DFT results

[DFT (PBEsol)] NaCu3ZrTe2S2 (Cmm2): shear sound speed (polycrystalline) = 2.076 km s⁻¹, Debye temperature Θ_D from the average sound velocity = 243.9 K
[DFT (PBEsol)] TaW3 (Immm): shear sound speed (polycrystalline) = 2.649 km s⁻¹, Debye temperature Θ_D from the average sound velocity = 349.2 K
[DFT (PBEsol)] Rb2PdO2 (Immm): shear sound speed (polycrystalline) = 2.076 km s⁻¹, Debye temperature Θ_D from the average sound velocity = 266.4 K
[DFT (r2SCAN)] tetragonal HfZr2AuN (P4/mmm): shear sound speed (polycrystalline) = 2.787 km s⁻¹, Debye temperature Θ_D from the average sound velocity = 357.7 K
[PET-OMat-S (machine-learned potential)] orthorhombic Sc5PBiAs3 (Imm2): shear sound speed (polycrystalline) = 2.888 km s⁻¹, Debye temperature Θ_D from the average sound velocity = 343.3 K
[MACE-MPA-0 (machine-learned potential)] orthorhombic Ta3Mn3Co3Al2Ga (Imm2): shear sound speed (polycrystalline) = 3.017 km s⁻¹, Debye temperature Θ_D from the average sound velocity = 424.9 K
[PET-OMat-S (machine-learned potential)] BaSrNiPtPb6 (Amm2): shear sound speed (polycrystalline) = 1.163 km s⁻¹, Debye temperature Θ_D from the average sound velocity = 126.2 K
[SevenNet-0 (machine-learned potential)] tetragonal Zr4Co3NiGe4 (I-42m): shear sound speed (polycrystalline) = 2.215 km s⁻¹, Debye temperature Θ_D from the average sound velocity = 296.1 K
[hybrid DFT (HSE06)] monoclinic ordered Mg0.5Cd0.5Te0.5Se0.5 (Cc): shear sound speed (polycrystalline) = 1.827 km s⁻¹, Debye temperature Θ_D from the average sound velocity = 194.7 K
[DFT (PBEsol)] tetragonal BaCuCrAs2 (I-4m2): shear sound speed (polycrystalline) = 2.209 km s⁻¹, Debye temperature Θ_D from the average sound velocity = 266.5 K
[DFT (r2SCAN)] orthorhombic ordered Sr0.5Ca0.5Se0.5S1.5 (Aem2): shear sound speed (polycrystalline) = 3.004 km s⁻¹, Debye temperature Θ_D from the average sound velocity = 347.0 K
[DFT (r2SCAN)] GaAl3As2Sb2 (Cm): shear sound speed (polycrystalline) = 2.967 km s⁻¹, Debye temperature Θ_D from the average sound velocity = 331.1 K